Simulation summary

compound & case & theory & remark & average H–Si ICOHP of added H bonded to 1 Si [eV] & mean H-Si bond order (ICOBI) for added H bonded to 1 Si \\
\hline
Si(110), with one H on each top Si atom, after adsorbing 0.8 HF per nm² & 1.25 nm² cell & r²SCAN+rVV10 & a rebuilt layer, which a real surface needn't reach; from a provisional projection & -5.95 & 0.87 \\